Formula & Symmetry & Case & Functional & 50% thermal conductivity accumulation frequency at 100 nm grain size [1/cm] & 90% thermal conductivity accumulation frequency at 100 nm grain size [1/cm] \\
\hline
monoclinic Y$_{2}$NiRhO$_{6}$ & P2$_{1}$/c & calculated at 600 K & r2SCAN+U & 77 & 252 \\
NiAs-type aluminum phosphide & P6$_{3}$/mmc & calculated at 600 K & r2SCAN & 165 & 290 \\
2H-lanthanum dibromide & - & calculated at 300 K & r2SCAN+rVV10 & 50 & 97 \\
WFeSi & F-43m & at 300 K & r2SCAN & 122 & 331 \\
orthorhombic BaBe$_{2}$(BO$_{3}$)$_{2}$ & Fddd & calculated at 600 K & r2SCAN & 116 & 644 \\
ilmenite cadmium metastannate & - & calculated at 600 K & r2SCAN & 67 & 189 \\
orthorhombic gadolinium fluoride & - & calculated at 300 K & r2SCAN & 75 & 203 \\
Rb2PtAs2 & Cmcm & at 300 K & r2SCAN+rVV10 & 29 & 83 \\